DFT results

ε-FeSi (P213), +1.6% uniaxial strain along [111], other dimensions held by r²SCAN => strain-induced change in total energy 3.873 meV per atom, σ (uniaxial, tension positive) 7.309 GPa
rhombohedral bismuth iron aluminum oxide Bi₂FeAlO₆ (R3), uniaxial strain ∥ [0001]: +2% by LDA+U => CBM effective mass 2.80 m0
tetragonal PtZnSeTe (P4/mmm), uniaxial strain ∥ [110]: -2.4% by r²SCAN => density of states within about 0.2 eV of the Fermi energy 0.278 states/eV per atom, average electron speed at the Fermi level 11.14 10⁵ m/s, σ (uniaxial, tension positive) -5.226 GPa
hexagonal indium aluminum oxide InAlO₃ (P6₃/mmc) by HSE06@PBE => calculated electronic band gap 3.99 eV
rhombohedral TeSO₆ (R-3), at p = 1.5 GPa by GGA-PBEsol => lowest q = 0 optical phonon frequency ν_opt (minus sign if imaginary) 246.4 cm-1, mean electronic dielectric constant ε∞ 6.233, directionally averaged long-wavelength refractive index 2.497
orthorhombic barium lead hafnium oxide BaPbHf₂O₆ (Pmm2) by MS2 => CBM effective mass 0.90 m0
WMoS2Te2 (P-6m2) by PBE+D3(BJ) => enthalpy of formation -0.53 eV/atom
AgHF2 (R-3m), on the lattice of NaHF2 by HSE06@PBE => calculated electronic band gap 3.27 eV
Nb₂SeTe₃, two-dimensional crystal, uniaxially strained by -0.8% along a shortest lattice vector by PET-OMAD-S (machine-learned potential) => strain-induced change in total energy 0.157 meV per atom, σ2D (uniaxial, tensile positive) -0.238 N/m
tetragonal hafnium zirconium oxide HfZrO₄ (P-4m2), biaxially strained by +1.6% in the (001) plane by GW (G0W0@PBE) => calculated smallest direct gap 5.628 eV
trigonal InAlPAs (P3m1), biaxially strained by -1.6% in the (0001) plane by PET-OMAD-S (machine-learned potential) (remark: without LO-TO splitting) => maximum zone-center phonon frequency (no LO-TO splitting) 396 cm-1
rhombohedral titanium bismuth iron oxide TiBiFe₂O₆ (R3), at p = 3 GPa by LAK => density of states within about 0.2 eV of the Fermi energy 0.710 states/eV per atom, largest on-site spin moment 3.859 Bohr magnetons
AlB3Sb4 (Imm2) by PBE+D3(BJ) => mass density 4.969 g/cm3, mean nearest-neighbour distance 2.226 Å, lattice parameter a 3.876 Å, unit-cell edge length b 13.65 Å, lattice constant c 6.902 Å, mean radius of the first coordination shell around the antimony site 2.231 Å
SrBiSe₂F, two-dimensional crystal, at the lattice parameters of SrBiS₂F by GGA-PBEsol => harmonic mean of the directional hole effective masses 0.139 m0
trigonal Ag₇In₃ intermetallic (P3m1) by r2SCAN+rVV10 => calculated electronic band gap 0.00 eV
trigonal Cd₂Zn₂S₃Se (P3m1) by PBEsol0 => calculated electronic band gap 2.39 eV